Simulation summary

When a Zn atom (bonded to 4 O; 2.00 Å from the defect) at an O vacancy (charge +2; the missing O was bonded to 1 In and 3 Zn; nearest metals Zn at 2.0 Å, Zn at 2.0 Å, In at 2.4 Å, Zn at 2.5 Å and Zn at 2.9 Å) in amorphous InGaZnO_x (In/Ga/Zn molar ratio 1/3/6) is calculated with r²SCAN (remark: such values missed their lab check; a learned potential made the glass), the ⁶⁷Zn quadrupole coupling C_Q (eQV_zz/h) is -20.1 MHz and the η (EFG) is 0.83.